ScGaCr2O6 [R3]
functional: r2SCAN+U
zz component of the Sc electric-field-gradient tensor in its principal axis system: 2.98 ×10²¹ V/m²
Sc-site field-gradient asymmetry parameter: 0.00
Sc NQCC (absolute value): 15.8 MHz
Sc NQR frequency ν_NQR (highest line): 3.39 MHz
zz component of the Ga electric-field-gradient tensor in its principal axis system: 2.94 ×10²¹ V/m²
Ga-site field-gradient asymmetry parameter: 0.00